First-principles data

Compound  System  Functional  Remark  Energy relative to the polar form [meV per 4-atom cell]
monolayer Ge2SSe in the SnS structure, Ge and S on top, Ge and Se at the bottom  in a form that is relaxed from a start with the two planes slid opposite ways, and the metals close together between the chalcogens, on the polar form's lattice  r²SCAN  not checked against measurements; the gap closes away from the polar form, so it's sensitive to the k-mesh  8.43
an SnS-type monolayer of SiS  in a form with no polar shift, on its own relaxed lattice  r²SCAN  not checked against measurements; the gap closes away from the polar form, so it's sensitive to the k-mesh; the gap closes, so it's sensitive to the k-mesh  581.74